Computed values

r2SCAN+rVV10 gives rhombohedral Bi2SnS5 (R-3m) a total magnetic moment per atom of 0.0 μ_B/atom. r²SCAN predicts that tetragonal Ba2MoTcO6 (I4/mmm) has a bulk modulus of 183 GPa.